| Formula | System | Theory | Remark | Result |
|---|---|---|---|---|
| hydrolysis of Si(OSiH3)(OH)F–OSiH3 (a cluster mimicking SiO2) at the Si–O bond promoted by NH3(aq) | associative attack at 1 molar etchant, with 3 more water molecules included explicitly | ωB97M-V/SMD//B3LYP-D4 | this method missed its lab check; the change with temperature is unreliable | activation free energy at 80 °C (largest rise from the reactants or any earlier minimum) 60.3 kJ/mol; log10 of the reaction rate per bond in 1/s from the Eyring equation at 80 °C with 1 M etchant 3.9 |
| H3PO4-assisted hydrolysis of the Si–O bond in Si(CH3)2F-OSiH3 (a low-k organosilicate cluster model) in aqueous solution | associative attack at 1 molar etchant, with 3 more water molecules included explicitly | ωB97M-V/SMD//B3LYP-D4 | this method missed its lab check; the change with temperature is unreliable | activation free energy at 80 °C (largest rise from the reactants or any earlier minimum) 102.1 kJ/mol; log10 of the reaction rate per bond in 1/s from the Eyring equation at 80 °C with 1 M etchant -2.2; activation free energy at 160 °C (largest rise from the reactants or any earlier minimum) 118.7 kJ/mol; log10 of the reaction rate per bond in 1/s from the Eyring equation at 160 °C with 1 M etchant -1.4 |
| the aqueous cleavage of the W-O bond of WO2(OH)-OWO2OH (a cluster model of WO3) by F⁻ | no further explicit waters, etchant at 1 mol/L, a path on which the metal first binds the new group | ωB97M-V/SMD//B3LYP-D4 | this method missed its lab check; the change with temperature is unreliable; the metal has fewer neighbors than in many solids, so may react far more easily than its film; the metal may hold too few waters; with so few waters the barrier may be far off; ωB97M-V's barriers on metals are below measured ones; forms with a further bridge, which can be much lower, were left out | activation free energy at 80 °C (largest rise from the reactants or any earlier minimum) 31.1 kJ/mol; log10 of the reaction rate per bond in 1/s from the Eyring equation at 80 °C with 1 M etchant 8.3 |
| the aqueous cleavage of the Ge-Si bond of GeH2(OH)-SiH3 (a cluster model of SiGe) by water (helped by NH3) | 3 further explicit waters, etchant at 1 mol/L, direct path with no adduct | ωB97M-V/SMD//B3LYP-D4 | this method missed its lab check; the change with temperature is unreliable; ωB97M-V's barriers for Ge and SiGe are far above those from measured etch rates | activation free energy at 80 °C (largest rise from the reactants or any earlier minimum) 134.9 kJ/mol; log10 of the reaction rate per bond in 1/s from the Eyring equation at 80 °C with 1 M etchant -7.1 |